Simulation summary

Q: What does r2SCAN+rVV10 give for K5GaTi2O8 in P-1 (non-spin-polarized)?
A: The density is 2.66 g/cm3 and the cohesive energy (E_coh) is 4.89 eV/atom.